Simulation summary

| Crystal | Symmetry | System | Theory | Remark | Result |
|---|---|---|---|---|---|
| YHf<sub>2</sub>Ta<sub>6</sub>N<sub>10</sub> | Pm, #6 | - | r²SCAN | - | density 12.41 g/cm³; energy above competing phases 143 meV/atom; cohesive energy 7.35 eV/atom; states at Fermi level 0.12 per eV per atom |
| BeGaB3O7 | C2221 | - | HSE06 | - | volume 7.6 Å³ per atom |
| Ba<sub>4</sub>(CN<sub>2</sub>)<sub>2</sub>N | C2/m, #12 | - | r2SCAN+rVV10 | - | volume 24.4 Å³ per atom |
| FeNi15Cu4 | P4/n | - | r²SCAN | - | formation energy 0.02 eV per atom |
| Sr<sub>3</sub>MgSi<sub>2</sub>O<sub>8</sub> | C2/c, #15 | - | r²SCAN | - | shear modulus 65 GPa; Young's modulus 163 GPa |
| CuMoO<sub>4</sub>-III | P-1, #2 | - | r2SCAN+U | - | density 5.56 g/cm³; energy above competing phases -9 meV/atom |
| Nb4PS9 | P3m1 | (0001) surface | r2SCAN+rVV10 | - | surface energy 0.07 J/m² |
| TlYTe2 | R-3m | - | HSE06 | - | calculated band gap 1.03 eV |
| La<sub>2</sub>HfTaO<sub>7</sub>F | P-1, #2 | - | HSE06 | without LO-TO splitting | highest zone-center phonon 781 cm⁻¹ |
| NaCe<sub>2</sub>Y<sub>5</sub>Th<sub>2</sub>N<sub>10</sub> | P3m1, #156 | - | r²SCAN | - | formation energy -1.69 eV per atom |
| GdB<sub>3</sub>O<sub>6</sub> | R3, #146 | - | HSE06 | - | calculated band gap 6.68 eV |
| SmPd2Pb(21-30) slab | P63/mmc, #194 | - | r²SCAN | - | surface energy 1.11 J/m² |
| Gd2GeO5 | P21/c | - | r2SCAN+rVV10 | - | shear modulus 57 GPa; Young's modulus 149 GPa |
| AgBiI<sub>4</sub> | P2/c, #13 | - | r2SCAN+D4 | - | magnetic moment 0.00 μB per atom |
| BaSb3 | C2/m | (100) surface | r2SCAN+rVV10 | - | work function 3.97 eV |
| TiTaTc<sub>2</sub> | Fm-3m, #225 | - | r²SCAN | - | magnetic moment 0.00 μB per atom |